Simulation summary

crystal  space group  functional  DOS within ~0.4 eV of EF [states/eV per atom]
Pd2In3  P-3m1  mBEEF  0.254